Simulation summary

According to r2SCAN meta-GGA, Mg2MoO5 (space group P-1) has an energy of formation of -2.60 eV per atom.